Calculated properties

Calculations on an O atom (bonded to 2 In and 1 Ga; 2.58 Å from the defect) at an O vacancy holding two H (charge 0; as two H on metals; the missing O was bonded to 3 In and 1 Ga; nearest metals Ga at 2.1 Å, In at 2.2 Å, In at 2.2 Å, In at 2.3 Å and In at 3.6 Å) in amorphous oxide of In and Ga in the atomic ratio 3:1 with LAK on r2SCAN geometries (remark: such values missed their lab check; a learned potential made the glass) yield a C_Q(¹⁷O) of 4.49 MHz.

With r2SCAN+rVV10, we obtain for the reaction SiH3* → SiH2* + H* (decomposition of an adsorbed fragment; the group's H moves to a surface C atom that is bonded to its site) at two bonded surface atoms (C-SiH3 and bare C) on otherwise hydrogen-terminated diamond (110) (1.07 nm² supercell) (remark: the reference surface relaxed to a lower form) a TS bond length of the new H-C bond of 1.53 Å, a TS bond length of the scissile Si-H bond of 1.69 Å and a lower limit of the transition-state imaginary vibrational frequency of 1555 1/cm.

Calculations on a free-standing 1.46 nm thick (110) film of OsSi in No. 221 (at 300 K, for charge transport in the [1-10] direction in a slab of 7 atomic planes) with PBEsol on rescaled r2SCAN geometries (remark: not checked against measurements) yield a G_ball/W (ΔEF = -0.2 eV) of 11.1 G₀/nm, a G_ball/W (ΔEF = -0.1 eV) of 9.16 G₀/nm, a G_ball/W (ΔEF = +0.1 eV) of 6.22 G₀/nm and a G_ball/W (ΔEF = +0.2 eV) of 6.03 G₀/nm.

Calculations on Crᵢ in O₆Pb₂TiZr in No. 160 (each chemical potential set to the energy per atom of the pure element) with DFT-HSE06 (remark: a lower state may be missing; an unsure finite-size correction; a hybrid suits this metal reservoir poorly; not checked against measurements) yield a formation energy E_f of the defect with charge +5 for a Fermi level at the top of the valence band of -7.17 eV.